SnNb₂O₇ (Cm, no. 8) was studied in r2SCAN, where its computed least direct gap equals 2.96 eV. RbK₂NaRu₂O₈ (P2₁/c, no. 14) was studied in HSE06, where its computed least direct gap equals 2.40 eV. Within r2SCAN, BaCaS₂ (P-3m1, no. 164) is found to have a computed least direct gap of 2.41 eV. Mn₂VF₆ (P4₂/mnm, no. 136) was studied in r²SCAN+U, where its computed least direct gap equals 2.01 eV. Within r2SCAN, YZnGaO4 (P21/c) is found to have a computed least direct gap of 3.04 eV. Within r²SCAN+U, TiRuO₄ (P-42₁m, no. 113) is found to have a computed least direct gap of 0.43 eV. Within HSE06, SrMg₂H₆ (P4/mmm, no. 123) is found to have a computed least direct gap of 3.78 eV. Within HSE06, B₁₄Se₅ (Cmcm, no. 63) is found to have a computed least direct gap of 3.05 eV and a computed band gap with spin-orbit coupling of 2.86 eV.